Simulation summary

low-density non-crystalline InGaZnO4 (mass density 5.53 g/cm³), Zn atom (bonded to 5 O; 3.78 Å from the defect) at an O vacancy holding two H (charge 0; as two H on metals; the missing O was bonded to 4 In; nearest metals In at 2.1 Å, In at 2.3 Å, In at 2.3 Å, In at 2.5 Å and Zn at 3.5 Å) by HSE06 on r²SCAN geometries (remark: such values missed their lab check; a learned potential made the glass; the structure isn't a minimum in HSE06; the sign means little, as η is near 1) → zinc-67 quadrupolar coupling C_Q -6.3 MHz